First-principles data

When Co<sub>2</sub>NiPd (P4<sub>2</sub>/mmc) is calculated with r2SCAN meta-GGA, the largest atomic magnetic moment is 2.13 μ_B, the μ<sub>0M</sub> is 1.23 T, the absolute spin polarisation at the Fermi level is 63 % and the energetic preference for ferromagnetism over the lowest-lying alternative ordering is 151.8 meV per magnetic atom. When CaO<sub>6</sub>Ru<sub>2</sub> (P-31m) is calculated with r2SCAN meta-GGA, the largest atomic magnetic moment is 1.43 μ_B, the μ<sub>0M</sub> is 0.00 T and the energetic preference for ferromagnetism over the lowest-lying alternative ordering is -159 meV per magnetic atom. When NaTcO(PO4) (Pnma) is calculated with r2SCAN meta-GGA, the largest atomic magnetic moment is 1.47 μ_B, the μ<sub>0M</sub> is 0.00 T and the energetic preference for ferromagnetism over the lowest-lying alternative ordering is -173 meV per magnetic atom. When zirconium(III) chloride (R-3c) is calculated with r²SCAN+D4, the largest atomic magnetic moment is 0.58 μ_B, the μ<sub>0M</sub> is 0.12 T, the absolute spin polarisation at the Fermi level is 100 % and the energetic preference for ferromagnetism over the lowest-lying alternative ordering is 9 meV per magnetic atom. We ran r2SCAN meta-GGA on O<sub>3</sub>PbTc (R-3c) and found that its largest atomic magnetic moment is 1.53 μ_B, its μ<sub>0M</sub> is 0.00 T and its energetic preference for ferromagnetism over the lowest-lying alternative ordering is -315.4 meV per magnetic atom. We ran r2SCAN meta-GGA on CuMo<sub>2</sub>O<sub>7</sub> (P-1) and found that its largest atomic magnetic moment is 0.67 μ_B, its μ<sub>0M</sub> is 0.00 T and its energetic preference for ferromagnetism over the lowest-lying alternative ordering is -1 meV per magnetic atom. We ran r2SCAN meta-GGA on Mn2SnSb (P63/mmc) and found that its largest atomic magnetic moment is 3.88 μ_B, its μ<sub>0M</sub> is 0.00 T, its absolute spin polarisation at the Fermi level is 0.0 % and its energetic preference for ferromagnetism over the lowest-lying alternative ordering is -6.4 meV per magnetic atom. We ran r²SCAN+U on CrH<sub>2</sub>MnO<sub>4</sub> (Cc) and found that its largest atomic magnetic moment is 3.33 μ_B, its μ<sub>0M</sub> is 0.18 T and its energetic preference for ferromagnetism over the lowest-lying alternative ordering is -21 meV per magnetic atom. We ran r²SCAN+U on SrCuMn2O6 (Cmmm) and found that its largest atomic magnetic moment is 2.62 μ_B, its μ<sub>0M</sub> is 0.54 T and its energetic preference for ferromagnetism over the lowest-lying alternative ordering is -26 meV per magnetic atom. We ran DFT (PBE) on barium diazenide (Pa-3) and found that its largest atomic magnetic moment is 0.27 μ_B, its μ<sub>0M</sub> is 0.00 T and its energetic preference for ferromagnetism over the lowest-lying alternative ordering is -48 meV per magnetic atom. We ran r2SCAN meta-GGA on Mn<sub>4</sub>ScZr (P-3m1) and found that its largest atomic magnetic moment is 3.59 μ_B, its μ<sub>0M</sub> is 0.00 T, its absolute spin polarisation at the Fermi level is 0.0 % and its energetic preference for ferromagnetism over the lowest-lying alternative ordering is -198 meV per magnetic atom. We ran r²SCAN+U on Cl<sub>2</sub>F<sub>2</sub>InV (P4/mmm) and found that its largest atomic magnetic moment is 1.52 μ_B, its μ<sub>0M</sub> is 0.00 T and its energetic preference for ferromagnetism over the lowest-lying alternative ordering is -21 meV per magnetic atom. We ran r2SCAN meta-GGA on AuGd<sub>3</sub>O<sub>6</sub> (P-1) and found that its largest atomic magnetic moment is 6.86 μ_B, its μ<sub>0M</sub> is 0.00 T and its energetic preference for ferromagnetism over the lowest-lying alternative ordering is -4 meV per magnetic atom. We ran r2SCAN meta-GGA on Rh2GdGeSi (P4/mmm, no. 123) and found that its largest atomic magnetic moment is 7.17 μ_B, its μ<sub>0M</sub> is 0.01 T and its absolute spin polarisation at the Fermi level is 7 %. When Cr<sub>2</sub>MnO<sub>6</sub>Tl<sub>2</sub> (C2/c) is calculated with r²SCAN+rVV10 (remark: the magnetic order is undecided), the largest atomic magnetic moment is 2.54 μ_B, the μ<sub>0M</sub> is 0.00 T and the energetic preference for ferromagnetism over the lowest-lying alternative ordering is -32 meV per magnetic atom. When FeLiS<sub>3</sub>Sc (Cmc2<sub>1</sub>) is calculated with r²SCAN+rVV10, the largest atomic magnetic moment is 3.18 μ_B, the μ<sub>0M</sub> is 0.00 T and the energetic preference for ferromagnetism over the lowest-lying alternative ordering is -57 meV per magnetic atom. We ran r²SCAN+rVV10 on F<sub>6</sub>GdSb (R3) and found that its largest atomic magnetic moment is 6.87 μ_B, its μ<sub>0M</sub> is 0.78 T and its energetic preference for ferromagnetism over the lowest-lying alternative ordering is 0.0 meV per magnetic atom. We ran r²SCAN+U on Na4NiOF4 (P4/nmm) and found that its largest atomic magnetic moment is 1.66 μ_B, its μ<sub>0M</sub> is 0.00 T and its energetic preference for ferromagnetism over the lowest-lying alternative ordering is -48 meV per magnetic atom. We ran r²SCAN+rVV10 on Co<sub>3</sub>Ni<sub>2</sub>Th (P6/mmm) and found that its largest atomic magnetic moment is 1.68 μ_B, its μ<sub>0M</sub> is 0.00 T, its absolute spin polarisation at the Fermi level is 0.0 % and its energetic preference for ferromagnetism over the lowest-lying alternative ordering is -22 meV per magnetic atom. When Ni<sub>7</sub>TeZn<sub>2</sub> (P4/nmm) is calculated with DFT (PBE), the largest atomic magnetic moment is 0.54 μ_B, the μ<sub>0M</sub> is 0.13 T, the absolute spin polarisation at the Fermi level is 44 % and the energetic preference for ferromagnetism over the lowest-lying alternative ordering is 0.0 meV per magnetic atom. When K3MnInCl6 (R-3m) is calculated with r²SCAN+U+rVV10, the largest atomic magnetic moment is 4.50 μ_B, the μ<sub>0M</sub> is 0.00 T and the energetic preference for ferromagnetism over the lowest-lying alternative ordering is -1 meV per magnetic atom. We ran r2SCAN meta-GGA on AlSnF6 (R-3) and found that its largest atomic magnetic moment is 0.21 μ_B, its μ<sub>0M</sub> is 0.00 T and its energetic preference for ferromagnetism over the lowest-lying alternative ordering is -31 meV per magnetic atom. When NiPd3O6 (Immm) is calculated with r²SCAN+U (remark: the magnetic order is undecided), the largest atomic magnetic moment is 1.72 μ_B, the μ<sub>0M</sub> is 0.11 T, the absolute spin polarisation at the Fermi level is 75 % and the energetic preference for ferromagnetism over the lowest-lying alternative ordering is -0.3 meV per magnetic atom. When Fe<sub>7</sub>O<sub>16</sub>V<sub>3</sub> (Cm) is calculated with r²SCAN+U, the largest atomic magnetic moment is 3.90 μ_B, the μ<sub>0M</sub> is 0.88 T and the energetic preference for ferromagnetism over the lowest-lying alternative ordering is -95 meV per magnetic atom.